Calculated properties

Ge2Mg2O8Sn (C2/m)
functional: HSE06 hybrid DFT
remark: doubtful: it includes the strain energy of another functional's geometry
energy of mixing from Mg2Ge3O8 and Mg2Sn3O8 in the C2/m structure: 23.78 meV/atom